Relaxed structures from a DFT study of interstitial H near the interface of SiO2 on relaxed Si0.25Ge0.75(001)

They can include metastable forms and reference structures, such as a clean host or a free molecule. Learned potentials proposed many of the starting structures, and made any amorphous part.

A periodic cell (Ge70H5O72Si66, charge -1), relaxed in r2SCAN:
213
Lattice="11.2212 0 0 0 11.2212 0 0.0683 0.5976 30.4881" pbc="T T T"
O 10.593 5.509 0.109
O 11.154 0.306 0.357
Ge 1.656 7.451 0.524
O 5.493 9.391 0.498
O 3.448 10.934 0.466
Si 4.779 4.942 0.748
Si 0.976 1.474 0.825
Si 6.71 6.443 0.767
Si 9.634 4.467 0.916
Si 10.018 10.454 0.903
Si 2.735 0.321 1.847
Ge 5.641 2.972 1.837
Si 5.984 8.457 1.758
Ge 8.279 0.444 1.945
Ge 2.916 5.891 1.927
Ge 0.077 8.688 1.972
Ge 11.065 3.018 2.141
Ge 8.34 5.76 2.343
Ge 4.22 1.578 3.282
Ge 1.494 4.402 3.332
Ge 4.372 7.312 3.303
Ge 7.211 9.918 3.294
Ge 9.903 7.269 3.442
Ge 1.589 9.999 3.365
Ge 7.055 4.142 3.545
Ge 9.781 1.508 3.552
Si 2.883 2.988 4.735
Ge 5.655 11.296 4.661
Ge 0.112 0.133 4.813
Ge 5.624 5.724 4.768
Ge 0.07 5.772 4.786
Si 2.969 8.624 4.772
Si 8.519 8.622 4.83
Si 8.502 2.91 4.966
Ge 1.514 7.216 6.13
Ge 7.111 7.16 6.133
Ge 7.035 1.49 6.178
Ge 1.514 1.592 6.161
Si 4.22 4.355 6.158
Si 9.89 4.371 6.201
Si 4.288 9.99 6.158
Si 9.902 9.97 6.192
Ge 5.631 2.957 7.548
Ge 5.675 8.584 7.531
Ge 2.913 0.158 7.569
Ge 0.07 2.976 7.566
Ge 2.86 5.759 7.559
Ge 8.497 5.759 7.58
Ge 0.07 8.586 7.574
Ge 8.493 11.341 7.58
Ge 4.257 1.581 9.027
Ge 9.876 1.569 8.991
Ge 7.087 4.329 8.985
Ge 1.472 4.354 9.006
Ge 4.259 7.191 8.969
Ge 9.867 7.188 9.011
Ge 7.088 9.943 8.999
Ge 1.498 9.97 9.003
Si 2.877 2.99 10.403
Si 8.503 2.962 10.385
Ge 0.025 5.73 10.407
Ge 5.641 5.746 10.374
Si 2.892 8.577 10.392
Si 8.468 8.581 10.397
Ge 0.056 11.367 10.413
Ge 5.679 11.367 10.411
Si 9.838 9.956 11.743
Ge 1.49 1.605 11.798
Ge 7.119 1.591 11.794
Si 9.847 4.322 11.782
Si 4.241 4.365 11.77
Ge 1.479 7.151 11.756
Ge 7.057 7.174 11.769
Si 4.269 9.956 11.758
Ge 8.446 5.717 13.148
Ge 11.207 8.536 13.09
Ge 0.043 2.999 13.22
Ge 5.681 3.045 13.158
Ge 2.846 5.709 13.204
Ge 5.613 8.564 13.189
Ge 2.93 11.377 13.152
Ge 8.514 11.358 13.189
Ge 1.41 9.953 14.422
Ge 4.361 1.601 14.577
Ge 9.863 1.596 14.64
Ge 9.856 7.085 14.556
Ge 4.153 7.186 14.63
Ge 7.108 9.914 14.579
Ge 1.465 4.337 14.729
Ge 7.015 4.453 14.683
Si 8.526 8.521 15.936
Si 2.679 8.589 15.923
Si 2.898 2.862 16.044
Si 8.441 3.011 15.989
Ge 0.1 11.34 15.96
Ge 5.775 11.357 15.996
Ge 0.037 5.813 16.143
Ge 5.569 5.913 16.134
Ge 3.788 10.365 17.033
Si 2.058 0.851 17.13
Si 10.323 9.509 17.119
Si 7.222 1.545 17.34
Si 0.85 7.834 17.265
Si 4.264 4.299 17.379
Si 7.056 7.385 17.414
Ge 9.906 4.207 17.492
H 10.919 3.165 17.992
O 8.418 0.903 18.305
O 7.72 6.267 18.386
O 6.481 8.549 18.444
Si 5.557 2.676 18.532
O 3.281 5.077 18.494
H 3.984 10.016 18.505
O 9.903 9.943 18.66
O 1.879 0.793 18.793
O 1.043 7.713 18.92
O 4.377 1.627 19.001
Si 8.877 5.514 19.22
Si 9.007 11.076 19.389
Si 2.933 1.594 19.729
O 0.872 5.227 19.657
O 9.936 6.641 19.738
O 2.258 3.043 19.845
Si 2.362 4.627 19.752
O 6.271 3.192 19.894
Si 6.646 9.146 19.942
Si 0.313 6.718 19.97
O 7.707 10.358 20.046
O 9.954 0.605 20.493
O 8.16 4.869 20.535
O 5.208 9.682 20.496
Si 6.71 4.29 20.975
O 5.555 5.425 21.005
O 7.132 7.976 20.972
O 3.189 1.012 21.199
O 2.96 5.126 21.156
O 3.944 7.511 21.275
O 0.614 7.164 21.487
Si 4.206 5.971 21.695
Si 4.418 8.986 21.74
Si 10.556 11.459 21.964
O 3.146 9.845 22.222
O 10.048 9.95 22.208
O 0.948 11.443 22.172
O 6.831 3.519 22.374
Si 2.554 11.354 22.387
Si 6.933 7.944 22.582
O 5.544 8.747 22.91
O 9.925 1.235 23.061
O 6.892 6.422 23.115
Si 0.486 6.906 23.074
O 4.214 5.796 23.303
O 8.153 8.61 23.347
O 11.013 5.484 23.401
Si 9.646 9.13 23.529
O 3.055 0.675 23.827
O 1.936 7 23.756
O 10.761 8.008 23.764
Si 6.547 3.053 23.887
O 5.165 2.239 24.013
O 7.693 2 24.305
Si 9.302 1.947 24.37
O 9.845 3.446 24.392
Si 3.192 6.291 24.466
Si 7.166 5.906 24.635
Si 10.131 4.989 24.667
O 6.557 4.407 24.795
O 8.764 5.836 24.827
O 9.56 10.046 24.82
Si 4.063 1.419 24.866
O 2.733 5.023 25.334
O 3.92 7.374 25.403
O 6.519 7 25.643
O 9.709 1.201 25.747
O 3.209 2.494 25.697
O 4.749 11.63 25.938
O 10.961 5.151 26.032
Si 10.131 10.889 26.04
O 0.526 10.787 26.091
Si 3.203 3.927 26.421
Si 5.192 7.62 26.373
O 5.216 9.198 26.712
O 4.624 4.329 27.066
Si 4.446 10.564 27.141
O 2.834 10.404 27.212
O 9.534 10.277 27.409
Si 1.377 11.028 27.456
O 2.179 3.857 27.639
Si 10.728 5.09 27.627
O 1.327 1.386 27.767
O 5.038 6.823 27.763
O 9.219 5.589 27.968
O 10.946 3.565 28.179
Si 5.214 5.278 28.235
O 0.579 6.119 28.283
Si 1.18 2.859 28.401
O 6.768 4.843 28.361
O 4.896 11.01 28.632
O 0.623 10.242 28.652
Si 10.285 9.762 28.758
O 10.341 8.161 28.93
Si 8.063 5.468 29.095
H 5.108 2.778 29.306
Si 0.186 7.079 29.542
H 7.451 2.173 29.65
O 4.459 5.195 29.657
O 7.562 6.878 29.767
O 1.59 2.803 29.952
O 9.493 10.402 29.996
Ge 6.098 2.159 30.333
O 8.64 4.486 30.267
Si 4.981 11.308 30.251
H 2.729 9.039 30.427

A periodic cell (Ge70H5O72Si66, charge +1), relaxed in r2SCAN:
213
Lattice="11.2212 0 0 0 11.2212 0 0.0683 0.5976 30.4881" pbc="T T T"
O 10.577 5.558 0.093
O 11.156 0.349 0.314
O 5.359 9.299 0.449
O 3.578 11.145 0.427
Ge 6.696 1.16 0.484
Ge 1.672 7.437 0.46
Si 6.711 6.402 0.703
Si 0.987 1.5 0.83
Si 4.814 4.841 0.824
Si 10.107 10.396 0.798
Si 9.659 4.493 0.914
Si 5.883 8.379 1.705
Si 2.771 0.372 1.821
Ge 5.694 2.905 1.935
Ge 2.875 5.831 1.886
Ge 0.109 8.662 1.946
Ge 8.365 0.187 2.023
Ge 11.061 3.036 2.13
Ge 8.317 5.754 2.322
Ge 4.176 1.595 3.334
Ge 4.32 7.263 3.282
Ge 7.062 9.82 3.311
Ge 1.593 10.025 3.313
Ge 1.459 4.398 3.355
Ge 9.872 7.285 3.411
Ge 9.717 1.589 3.526
Ge 7.02 4.199 3.593
Si 2.921 8.62 4.742
Ge 5.601 11.303 4.687
Ge 0.048 0.132 4.75
Si 2.841 3.003 4.766
Ge 5.575 5.744 4.801
Ge 0.032 5.795 4.779
Si 8.486 8.615 4.821
Si 8.443 2.937 4.99
Ge 1.443 1.594 6.138
Ge 1.48 7.225 6.126
Ge 7.073 7.172 6.145
Ge 7.002 1.487 6.193
Si 4.181 4.362 6.182
Si 9.864 4.383 6.202
Si 4.24 9.97 6.152
Si 9.862 9.979 6.172
Ge 2.853 0.153 7.545
Ge 5.64 8.594 7.541
Ge 0.033 2.984 7.57
Ge 5.595 2.958 7.558
Ge 2.824 5.773 7.567
Ge 8.465 5.765 7.58
Ge 0.034 8.596 7.562
Ge 8.47 11.344 7.583
Ge 4.209 1.575 9.013
Ge 9.846 1.575 8.994
Ge 7.055 4.333 8.986
Ge 1.441 4.36 9.007
Ge 4.228 7.196 8.977
Ge 9.838 7.196 9.006
Ge 1.458 9.973 9.002
Ge 7.057 9.953 9
Si 2.846 2.993 10.398
Si 8.473 2.968 10.383
Ge 11.218 5.739 10.406
Ge 5.614 5.752 10.377
Si 2.86 8.584 10.391
Si 8.439 8.587 10.393
Ge 0.029 11.375 10.415
Ge 5.642 11.375 10.406
Si 9.809 9.96 11.74
Ge 1.466 1.611 11.798
Ge 7.086 1.599 11.79
Si 9.822 4.327 11.779
Si 4.215 4.366 11.766
Ge 1.454 7.156 11.758
Ge 7.033 7.181 11.768
Si 4.24 9.961 11.758
Ge 8.424 5.723 13.143
Ge 11.182 8.542 13.088
Ge 11.243 3.007 13.217
Ge 5.658 3.054 13.16
Ge 2.828 5.714 13.203
Ge 5.59 8.57 13.188
Ge 2.908 11.386 13.152
Ge 8.487 11.365 13.184
Ge 1.39 9.957 14.417
Ge 4.34 1.608 14.578
Ge 9.843 1.6 14.635
Ge 9.834 7.087 14.552
Ge 4.142 7.184 14.634
Ge 7.086 9.92 14.578
Ge 1.448 4.341 14.727
Ge 6.999 4.462 14.681
Si 8.507 8.525 15.93
Si 2.665 8.594 15.912
Si 2.884 2.872 16.046
Si 8.43 3.023 15.982
Ge 0.082 11.344 15.953
Ge 5.757 11.367 15.995
Ge 11.241 5.817 16.134
Ge 5.567 5.919 16.143
Ge 3.771 10.368 17.027
Si 2.04 0.857 17.122
Si 10.309 9.508 17.108
Si 7.218 1.553 17.332
Si 0.838 7.835 17.252
Si 4.27 4.296 17.384
Si 7.06 7.388 17.433
Ge 9.904 4.207 17.488
H 10.924 3.163 17.968
O 8.43 0.901 18.266
O 7.742 6.279 18.401
Si 5.553 2.665 18.542
O 3.314 5.081 18.514
O 6.488 8.548 18.465
H 3.973 10.011 18.496
O 9.885 9.929 18.649
O 1.862 0.802 18.783
O 1.033 7.708 18.902
O 4.372 1.602 18.975
Si 8.889 5.505 19.233
Si 9.006 11.083 19.366
Si 2.933 1.584 19.715
O 0.903 5.222 19.657
Si 2.392 4.623 19.767
O 9.954 6.611 19.783
O 2.285 3.04 19.852
O 6.223 3.176 19.929
Si 0.336 6.707 19.967
Si 6.651 9.169 19.955
O 7.696 10.395 20.036
O 9.969 0.62 20.451
O 8.161 4.832 20.529
O 5.204 9.689 20.502
Si 6.713 4.27 20.99
O 7.156 8.027 21.012
O 5.59 5.434 21.054
O 3.189 0.989 21.181
O 2.989 5.113 21.178
O 3.963 7.506 21.296
O 0.692 7.161 21.475
Si 4.226 5.97 21.716
Si 4.414 8.992 21.743
Si 10.552 11.464 21.924
O 10.045 9.946 22.142
O 3.119 9.825 22.212
O 0.94 11.453 22.184
O 6.843 3.51 22.401
Si 2.548 11.341 22.367
Si 6.937 8.011 22.617
O 5.532 8.789 22.932
O 9.891 1.235 23.013
Si 0.514 6.906 23.053
O 6.898 6.492 23.165
O 4.221 5.811 23.334
O 11.049 5.477 23.372
O 8.14 8.7 23.407
Si 9.671 9.148 23.481
O 10.741 7.984 23.703
O 3.087 0.652 23.804
O 1.932 7.009 23.817
Si 6.568 3.061 23.916
O 5.168 2.277 24.09
O 7.699 1.994 24.35
Si 9.312 1.956 24.332
O 9.819 3.468 24.33
Si 3.206 6.306 24.491
Si 10.146 4.996 24.62
Si 7.2 5.933 24.654
O 6.604 4.429 24.815
O 8.801 5.871 24.834
O 9.732 10.091 24.756
Si 4.066 1.386 24.861
O 2.774 5.024 25.379
O 3.941 7.376 25.457
O 9.808 1.241 25.703
O 3.148 2.427 25.702
O 6.546 6.979 25.73
O 4.751 11.591 25.941
O 10.989 5.12 25.994
Si 10.248 10.936 25.986
O 0.643 10.846 26.124
Si 3.225 3.867 26.387
Si 5.21 7.608 26.424
O 5.244 9.163 26.87
O 4.708 4.176 26.991
Si 4.52 10.59 27.207
O 9.601 10.301 27.331
O 2.919 10.405 27.377
Si 1.451 11.031 27.516
Si 10.746 5.062 27.576
O 2.325 3.852 27.727
O 5.027 6.709 27.79
O 1.419 1.381 27.878
O 9.225 5.522 27.933
O 11.015 3.548 28.135
Si 5.289 5.158 28.102
O 0.582 6.09 28.265
Si 1.239 2.871 28.426
O 6.783 4.725 28.438
O 5.05 11.182 28.64
Si 10.305 9.756 28.677
O 0.647 10.223 28.668
O 10.336 8.154 28.855
Si 8.105 5.413 29.088
H 3.523 4.53 29.458
Si 0.176 7.085 29.489
O 4.421 4.898 29.571
H 7.437 2.316 29.725
O 7.567 6.83 29.714
O 9.505 10.404 29.916
O 1.621 2.906 29.994
O 8.693 4.46 30.269
Si 5.101 11.345 30.278
H 2.77 9.024 30.409

A periodic cell (Ge70H5O72Si66, net moment 1 μB), relaxed in r2SCAN:
213
Lattice="11.2212 0 0 0 11.2212 0 0.0683 0.5976 30.4881" pbc="T T T"
O 10.523 5.582 0.139
O 11.154 0.273 0.376
Ge 6.671 1.065 0.406
O 5.427 9.167 0.393
Ge 1.664 7.408 0.505
O 3.605 10.943 0.537
H 3.967 2.363 0.557
Si 4.825 4.928 0.706
Si 1.011 1.43 0.804
Si 6.758 6.37 0.779
Si 10.077 10.347 0.839
Si 9.646 4.45 0.913
Ge 5.21 2.696 1.47
Si 5.914 8.348 1.734
Si 2.77 0.297 1.858
Ge 2.926 5.837 1.91
Ge 8.339 0.207 2.018
Ge 0.079 8.614 1.978
Ge 11.104 3.008 2.093
Ge 8.323 5.665 2.385
Ge 1.476 4.398 3.337
Ge 4.295 7.301 3.312
Ge 7.056 9.834 3.319
Ge 1.545 9.997 3.337
Ge 4.175 1.554 3.364
Ge 9.861 7.239 3.438
Ge 9.714 1.613 3.509
Ge 6.957 4.21 3.678
Ge 5.617 11.307 4.715
Ge 0.022 0.138 4.753
Si 2.844 2.999 4.76
Ge 0.044 5.772 4.791
Ge 5.533 5.784 4.836
Si 2.904 8.636 4.772
Si 8.476 8.605 4.82
Si 8.437 2.939 5.003
Ge 1.44 1.593 6.135
Ge 1.481 7.215 6.143
Ge 7.017 1.481 6.216
Si 4.168 4.359 6.196
Si 9.868 4.38 6.215
Ge 7.068 7.182 6.165
Si 4.231 9.985 6.171
Si 9.854 9.972 6.177
Ge 2.846 0.163 7.557
Ge 0.036 2.979 7.579
Ge 5.596 2.958 7.562
Ge 2.817 5.765 7.588
Ge 8.462 5.765 7.586
Ge 0.029 8.59 7.566
Ge 5.629 8.603 7.559
Ge 8.47 11.332 7.602
Ge 4.205 1.583 9.022
Ge 9.849 1.571 9.003
Ge 7.053 4.334 8.992
Ge 1.434 4.358 9.025
Ge 4.224 7.195 8.988
Ge 9.832 7.198 9.015
Ge 1.454 9.972 9.006
Ge 7.051 9.953 9.02
Si 2.845 2.996 10.412
Si 8.472 2.968 10.387
Ge 11.209 5.74 10.416
Ge 5.613 5.752 10.385
Si 2.856 8.585 10.398
Si 8.434 8.586 10.406
Ge 0.028 11.373 10.425
Ge 5.634 11.381 10.417
Si 9.807 9.962 11.749
Ge 1.465 1.609 11.807
Ge 7.083 1.603 11.796
Si 9.817 4.326 11.788
Si 4.213 4.37 11.777
Ge 1.449 7.157 11.763
Ge 7.03 7.179 11.778
Si 4.235 9.962 11.765
Ge 11.181 8.544 13.094
Ge 11.241 3.007 13.224
Ge 5.656 3.056 13.168
Ge 2.823 5.717 13.209
Ge 8.42 5.722 13.153
Ge 5.586 8.572 13.193
Ge 2.906 11.387 13.162
Ge 8.483 11.369 13.189
Ge 1.388 9.96 14.425
Ge 4.34 1.609 14.586
Ge 9.84 1.603 14.641
Ge 9.835 7.089 14.556
Ge 4.135 7.189 14.636
Ge 7.083 9.924 14.58
Ge 1.447 4.343 14.733
Ge 6.995 4.463 14.69
Si 8.509 8.532 15.927
Si 2.663 8.598 15.921
Si 8.426 3.024 15.989
Ge 0.081 11.349 15.96
Ge 5.757 11.367 16.003
Si 2.884 2.875 16.053
Ge 11.24 5.82 16.139
Ge 5.558 5.924 16.143
Ge 3.769 10.372 17.035
Si 2.04 0.863 17.131
Si 10.308 9.513 17.113
Si 7.216 1.554 17.34
Si 0.836 7.839 17.259
Si 4.263 4.306 17.391
Si 7.052 7.401 17.416
Ge 9.897 4.216 17.491
H 10.913 3.172 17.981
O 8.424 0.907 18.284
O 7.73 6.292 18.385
O 6.479 8.572 18.435
Si 5.554 2.676 18.544
O 3.291 5.087 18.509
H 3.964 10.023 18.506
O 9.888 9.938 18.654
O 1.863 0.807 18.793
O 1.035 7.716 18.908
O 4.366 1.622 18.978
Si 8.878 5.526 19.222
Si 9.008 11.086 19.379
Si 2.931 1.596 19.725
O 0.881 5.232 19.658
Si 2.371 4.633 19.766
O 9.942 6.638 19.759
O 2.269 3.049 19.854
O 6.25 3.173 19.922
Si 6.645 9.168 19.935
Si 0.322 6.722 19.971
O 7.701 10.385 20.04
O 9.97 0.619 20.465
O 8.155 4.86 20.519
O 5.204 9.696 20.489
Si 6.714 4.281 20.985
O 5.563 5.419 21.02
O 7.138 7.996 20.958
O 3.202 1.008 21.188
O 2.965 5.131 21.172
O 3.958 7.515 21.27
O 0.655 7.179 21.478
Si 4.215 5.978 21.702
Si 4.422 8.993 21.734
Si 10.569 11.471 21.938
O 3.144 9.844 22.218
O 10.071 9.954 22.162
O 0.959 11.464 22.175
O 6.869 3.524 22.389
Si 2.566 11.358 22.381
Si 6.944 7.967 22.569
O 5.553 8.762 22.902
O 9.915 1.241 23.028
O 6.918 6.445 23.102
Si 0.523 6.928 23.066
O 4.229 5.82 23.313
O 8.162 8.646 23.33
O 11.072 5.497 23.395
Si 9.666 9.143 23.487
O 10.768 8.013 23.737
O 3.089 0.678 23.816
O 1.962 7.047 23.772
Si 6.583 3.072 23.906
O 5.207 2.247 24.03
O 7.736 2.037 24.352
Si 9.346 1.963 24.355
O 9.906 3.455 24.364
Si 3.225 6.342 24.477
Si 10.173 5 24.645
Si 7.202 5.931 24.618
O 6.577 4.44 24.799
O 8.801 5.84 24.8
O 9.612 10.075 24.77
Si 4.081 1.435 24.856
O 2.773 5.09 25.376
O 3.973 7.436 25.393
O 6.575 7.042 25.628
O 9.808 1.215 25.717
O 3.207 2.524 25.652
O 10.985 5.163 26.025
Si 10.201 10.895 25.991
O 4.749 11.656 25.955
O 0.594 10.743 26.075
Si 3.217 3.939 26.409
Si 5.249 7.655 26.362
O 5.278 9.224 26.768
O 4.646 4.28 27.077
Si 4.501 10.597 27.17
O 2.896 10.388 27.285
O 9.574 10.282 27.353
Si 1.425 11.002 27.447
O 2.19 3.845 27.627
Si 10.734 5.051 27.609
O 1.361 1.362 27.734
O 5.096 6.807 27.725
O 9.227 5.549 27.96
O 10.946 3.517 28.134
Si 5.246 5.267 28.202
O 0.579 6.047 28.328
Si 1.188 2.833 28.361
O 6.782 4.783 28.38
O 0.645 10.234 28.645
O 4.975 11.118 28.645
Si 10.311 9.742 28.689
O 10.366 8.143 28.857
Si 8.082 5.418 29.092
Si 0.171 7.061 29.529
H 7.417 2.189 29.635
O 4.482 5.206 29.622
O 7.592 6.83 29.776
O 1.569 2.763 29.921
O 9.505 10.368 29.937
O 8.674 4.44 30.265
Si 5.1 11.224 30.281
H 2.72 9.034 30.448

A periodic cell (Ge70H5O72Si66, charge -1), relaxed in r2SCAN:
213
Lattice="11.2212 0 0 0 11.2212 0 0.0683 0.5976 30.4881" pbc="T T T"
O 10.647 5.534 0.158
O 3.64 11.205 0.164
O 11.162 0.231 0.425
Ge 6.755 1.187 0.53
Ge 1.714 7.416 0.538
O 5.381 9.343 0.474
H 3.567 2.398 0.586
Si 0.862 1.529 0.743
Si 6.687 6.408 0.75
Si 4.853 4.81 0.767
Si 9.651 4.493 0.914
Si 10.116 10.289 0.91
Si 3.075 1.125 1.228
Si 5.865 8.392 1.729
Ge 2.939 5.787 1.901
Ge 5.775 2.959 2.007
Ge 8.373 0.154 2.075
Ge 0.204 8.659 2.075
Ge 11.011 3.006 2.174
Ge 8.336 5.783 2.332
Ge 1.721 10.206 3.244
Ge 4.2 1.587 3.307
Ge 1.457 4.385 3.347
Ge 4.279 7.28 3.315
Ge 7.045 9.802 3.347
Ge 9.899 7.278 3.432
Ge 9.713 1.549 3.595
Ge 7.082 4.227 3.63
Si 2.833 2.968 4.748
Si 2.842 8.65 4.731
Ge 5.554 11.266 4.691
Ge 5.569 5.746 4.8
Ge 0.029 5.767 4.799
Si 8.486 8.593 4.842
Ge 0.051 11.274 4.757
Si 8.445 2.926 5.033
Ge 1.42 1.563 6.128
Ge 1.475 7.212 6.136
Ge 6.964 1.473 6.191
Si 4.167 4.344 6.168
Si 9.873 4.362 6.236
Ge 7.062 7.157 6.159
Si 4.201 9.931 6.163
Si 9.839 9.976 6.199
Ge 2.838 11.363 7.547
Ge 5.571 2.947 7.561
Ge 0.044 2.962 7.586
Ge 2.811 5.75 7.568
Ge 8.457 5.751 7.592
Ge 5.627 8.582 7.55
Ge 11.236 8.576 7.569
Ge 8.433 11.332 7.592
Ge 4.188 1.562 9.019
Ge 9.829 1.562 8.994
Ge 1.438 4.344 9.023
Ge 7.041 4.317 8.989
Ge 4.214 7.177 8.978
Ge 9.823 7.185 9.02
Ge 7.035 9.941 9.017
Ge 1.444 9.958 9.003
Si 2.838 2.979 10.414
Si 8.462 2.957 10.389
Ge 5.6 5.737 10.381
Ge 11.207 5.726 10.412
Si 2.848 8.571 10.394
Si 8.423 8.577 10.405
Ge 5.62 11.366 10.416
Ge 11.232 11.359 10.416
Si 9.796 9.951 11.749
Ge 1.449 1.596 11.802
Ge 7.073 1.587 11.794
Si 9.81 4.317 11.787
Si 4.205 4.354 11.777
Ge 1.441 7.145 11.762
Ge 7.017 7.167 11.773
Si 4.224 9.949 11.765
Ge 11.171 8.534 13.093
Ge 5.649 3.043 13.168
Ge 11.232 2.996 13.223
Ge 2.816 5.705 13.208
Ge 8.412 5.715 13.15
Ge 5.577 8.559 13.193
Ge 2.892 11.374 13.158
Ge 8.473 11.356 13.19
Ge 1.376 9.95 14.424
Ge 4.33 1.595 14.583
Ge 9.83 1.593 14.64
Ge 9.822 7.083 14.558
Ge 4.128 7.177 14.637
Ge 7.075 9.909 14.583
Ge 1.439 4.332 14.731
Ge 6.987 4.452 14.687
Si 8.501 8.524 15.941
Si 2.654 8.588 15.917
Si 8.416 3.012 15.99
Ge 0.071 11.341 15.961
Ge 5.748 11.354 16.004
Si 2.878 2.864 16.052
Ge 11.232 5.812 16.135
Ge 5.554 5.914 16.145
Ge 3.757 10.362 17.035
Si 2.031 0.854 17.129
Si 10.3 9.512 17.124
Si 0.826 7.833 17.248
Si 7.208 1.541 17.341
Si 4.262 4.291 17.389
Si 7.045 7.388 17.428
Ge 9.889 4.206 17.488
H 10.904 3.165 17.985
O 8.418 0.908 18.298
O 7.721 6.28 18.404
Si 5.549 2.66 18.546
O 3.288 5.076 18.504
O 6.474 8.553 18.46
H 3.949 10.007 18.507
O 9.891 9.945 18.67
O 1.852 0.802 18.793
O 1.032 7.706 18.898
O 4.361 1.61 18.993
Si 8.875 5.51 19.226
Si 9.001 11.088 19.392
O 0.875 5.218 19.649
Si 2.92 1.586 19.726
Si 2.367 4.625 19.76
O 9.939 6.624 19.765
O 2.268 3.042 19.864
O 6.257 3.145 19.925
Si 0.321 6.711 19.957
Si 6.638 9.165 19.952
O 7.692 10.383 20.047
O 9.946 0.624 20.496
O 8.155 4.843 20.528
O 5.193 9.696 20.495
Si 6.718 4.252 20.988
O 5.56 5.382 21.029
O 7.13 8.013 21
O 3.174 0.989 21.19
O 2.958 5.136 21.162
O 3.988 7.501 21.288
O 0.676 7.178 21.457
Si 4.218 5.957 21.708
Si 4.412 8.993 21.74
Si 10.54 11.484 21.973
O 3.107 9.816 22.199
O 10.012 9.98 22.209
O 0.934 11.445 22.193
O 6.884 3.495 22.394
Si 2.542 11.334 22.379
Si 6.916 7.991 22.608
O 5.534 8.812 22.924
Si 0.487 6.882 23.03
O 9.926 1.283 23.062
O 6.825 6.47 23.129
O 10.948 5.474 23.274
O 4.207 5.784 23.314
O 8.143 8.632 23.391
Si 9.654 9.128 23.52
O 10.758 7.988 23.701
O 3.087 0.636 23.81
O 1.902 6.912 23.79
Si 6.574 3.046 23.91
O 5.224 2.173 24.01
Si 9.383 1.977 24.422
O 7.773 2.087 24.403
O 9.996 3.45 24.517
Si 3.187 6.243 24.489
Si 10.132 5.038 24.604
Si 7.106 5.902 24.626
O 8.703 5.772 24.745
Si 4.112 1.351 24.85
O 6.468 4.417 24.783
O 9.658 10.019 24.83
O 2.804 4.948 25.355
O 3.894 7.345 25.428
O 9.827 1.166 25.747
O 3.25 2.399 25.712
O 6.495 6.973 25.683
O 10.965 5.47 25.913
O 4.818 11.537 25.885
Si 10.245 10.856 26.041
O 0.642 10.714 26.126
Si 3.239 3.834 26.438
Si 5.156 7.561 26.422
O 5.193 9.126 26.82
O 4.663 4.165 27.113
Si 4.565 10.582 27.186
O 9.618 10.262 27.408
O 2.956 10.534 27.404
Si 10.708 5.207 27.486
Si 1.437 11.033 27.516
O 2.185 3.798 27.631
O 1.23 1.386 27.772
O 10.849 3.607 27.766
O 4.983 6.695 27.775
O 9.219 5.702 27.904
Si 5.259 5.16 28.238
Si 1.009 2.902 28.256
O 6.833 4.798 28.313
O 0.601 6.062 28.298
O 5.23 11.126 28.569
O 0.685 10.219 28.696
Si 10.349 9.723 28.753
O 10.407 8.125 28.905
Si 8.093 5.492 29.049
Si 0.244 7.051 29.549
O 4.579 4.975 29.686
O 7.535 6.868 29.743
H 7.553 2.352 29.804
O 1.067 2.988 29.845
O 9.531 10.334 29.994
O 8.725 4.522 30.201
Si 5.209 11.359 30.205
H 2.801 9.011 30.477
